DFT results

## amorphous In-Ga-Zn-O (In:Ga:Zn = 1:2:1), Ga atom (bonded to 5 O at 1.85 to 2.13 Å), defect-free, quenched sample 4
LAK on r2SCAN geometries results
remark: such values missed their lab check; a learned potential made the glass
⁷¹Ga quadrupole coupling C_Q (eQV_zz/h): 21.8 MHz

## Mo(110) with half a monolayer of O adsorbed at three-fold hollows in a (2×1) pattern, Cl atom (bonded to 3 Mo of the surface; one of 2 alike) of reacted Si2Cl6 (split into Cl4Si2 (on O) and 2 × Cl (on Mo)), coverage 0.89 per nm²
PBEsol ΔSCF on r2SCAN+rVV10 geometries results
remark: not checked against measurements; other products may be lower
Cl 2p3/2 core-level shift (CLS) from Cl bound to Si in gas-phase Si2Cl6 after conversion to the vacuum scale by adding the adsorbate-free surface's work function: -2.31 eV

## hexagonal gallium nitride (GaN) (P6_3mc), threading mixed dislocation (TMD), Burgers vector 1/3⟨11-23⟩, line along [0001], glide plane (1-100), lowest core structure found, dipole array with cores 17 Å apart
r²SCAN results
remark: the same calculation in HSE06 missed its lab check
highest occupied electronic state referenced to the bulk valence band edge (bulk E_g = 2.37 eV): 0.50 eV
lowest empty electronic level referenced to the bulk E_v (E_g,bulk = 2.37 eV): 1.98 eV

## gas-phase dissociative electron attachment e⁻ + WOCl4(NHMe2) → WOCl3(NHMe2) + Cl⁻
PBE0-D3(BJ)//ωB97X-D3(BJ) results
remark: not checked against measurements
reaction threshold energy from thermochemistry at 0 K: -1.18 eV

## amorphous InGaZnO4 of low density (5.24 g/cm³), O atom (bonded to 2 In and 1 Ga; 2.94 Å from the defect) at interstitial H (charge -1; as a hydroxyl; nearest metals Zn at 2.7 Å, In at 2.7 Å, Ga at 3.0 Å, Ga at 3.1 Å and In at 3.2 Å)
LAK on r2SCAN geometries results
remark: such values missed their lab check; a learned potential made the glass; metals trap two of the electrons, and in HSE06 such forms are almost never as stable as charge +1; includes a lasting rearrangement of the glass
C_Q(¹⁷O): 4.73 MHz

## cubic LiAl3 (Pm-3m), Al_Li-V_Li pair
RPBE results
remark: the same calculation in r2SCAN missed its lab check on diffusion in compounds
effective E_f of the defect in stoichiometric material at 300 °C: 0.80 eV

## tetragonal dihafnium silicide (Hf2Si) (I4/mcm), Si_Hf-V_Hf pair
r²SCAN results
remark: this method missed its lab check on diffusion in compounds
c-axis migration barrier: 1.96 eV
E_a of diffusion along [001], formation energy included, stoichiometric material at 300 °C: 7.92 eV
c-direction migration barrier E_m (reference: lowest metastable intermediate on the path): 1.71 eV

## initial complex of MoO2F2 with AlCl3 on the gas-phase ligand-exchange pathway to MoO2ClF + AlCl2F, singlet
ωB97X-D3(BJ) results
distance between the Al and F atoms that become bonded in the reaction: 4.18 Å
aluminum-fluorine bond order from Mayer analysis for the bond that the reaction forms: 0.00

## individual Ru atom on the (0001) surface of Ti
r2SCAN+rVV10 results
remark: this method missed its lab check on metal adatoms
adsorption energy referenced to the isolated gas-phase atom (negative if bound): -6.458 eV

## gaseous TaS2, name: tantalum disulfide
binary-encounter-Bethe (BEB) theory on Hartree-Fock orbitals with an ωB97M-V threshold results
remark: not checked against measurements; Hartree-Fock's electronic state may differ from DFT's
total electron impact ionisation cross-section at 70 eV: 13.0 Å²
total electron impact ionisation cross-section at 100 eV: 12.0 Å²
total electron impact ionisation cross-section at 200 eV: 8.95 Å²
total electron impact ionisation cross-section at 500 eV: 5.01 Å²
total electron impact ionisation cross-section at 1000 eV: 2.98 Å²

## interstitial-site N at the 70° asymmetric boundary joining (10 -6 -4 1) and (8 -6 -2 -9) grain surfaces in Ru (hcp), site ranked 2 of 130 from the most stable by a learned potential, 0.99 solute atoms per nm²
LAK + Landauer transport results
remark: the same calculation in r2SCAN missed its lab check on pure metals' clean boundaries
excess specific resistance relative to the clean boundary: 0.008 fΩ m²
RA product: 0.773 fΩ m²
mean probability of electron backscattering into the (10 -6 -4 1) grain for incidence from that grain: 52.1 %
mean probability of electron backscattering into the (8 -6 -2 -9) grain for incidence from that grain: 57.9 %
Landauer conductance per unit cross-sectional area: 0.7111 ×10¹⁵ S/m²

## Sn_Ir in Ir(111) (site depth 2.2 Å)
rev-vdW-DF2 results
remark: this method missed its lab check on pure metals
formation energy of substitutional Sn on the Ir site (relative to bulk solid α-Sn and Ir): 0.50 eV
ΔE_seg (this site minus the equivalent site at 4.4 Å depth): -0.27 eV

## an isolated pair of neutral In and Ir atoms, lowest electronic state found
scalar-relativistic r2SCAN results
HOMO energy at 1.5 Å: -4.80 eV
HOMO energy at 1.6 Å: -4.63 eV
HOMO energy at 1.8 Å: -4.90 eV
HOMO energy at 2 Å: -4.69 eV
HOMO energy at 2.2 Å: -4.52 eV
HOMO energy at 2.4 Å: -4.80 eV

## WC-type niobium nitride, r2SCAN structure
r2SCAN + Boltzmann transport with a constant mean free path results
remark: not checked against measurements
orbital MR (B ⊥ I, Bλ = 100 T nm, three-axis average): 1.1 %
orbital MR (B ⊥ I, Bλ = 1000 T nm, three-axis average): 80 %
longitudinal orbital magnetoresistance Δρ/ρ at Bℓ = 100 T nm, averaged over three axes: 0.027 %
longitudinal orbital magnetoresistance Δρ/ρ at Bℓ = 1000 T nm, averaged over three axes: 0.90 %

## low quartz (silica), Fe(i), charge +2, spin 2, about C1 symmetry
r2SCAN on HSE06 geometries results
total spin-up minus spin-down population of the Fe atoms: 3.69 electrons
total spin-up minus spin-down population of the O atoms: 0.30 electrons
total spin-up minus spin-down population of the Si atoms: 0.01 electrons

## NaCl-type MgO, (001) film at 0% biaxial strain, space group Fm-3m, pseudocubic axes a ≤ b, single domain at 0 K and fixed strain
GGA-PBEsol results
remark: not checked against measurements; r2SCAN+rVV10 misses the rise in permittivity seen in real (Be,Mg)O films
out-of-plane dielectric constant between fields of ±1 MV/cm: 10.1
out-of-plane ΔP at 1 MV/cm: 0.81 μC cm⁻²
energy stored per unit volume at a through-thickness field of 1 MV/cm: 0.40 J/cm³